First-principles data

Q: What does Tersoff (force field) give for cubic gallium arsenide (+1.2% biaxial strain in the (001) plane)?
A: The energy relative to the unstrained structure is 2.649 meV per atom and the mean biaxial stress (tension positive) is 1.538 GPa.

Task: estimate the GGA-PBE result for TiWN2 (P-6m2).
Answer: formation energy -1.0 eV per atom